* monoclinic Al2Co7NiSc2 [Pm, no. 6], dopants far apart: DFT (r2SCAN) shortest Ni–Ni distance 4.751 Å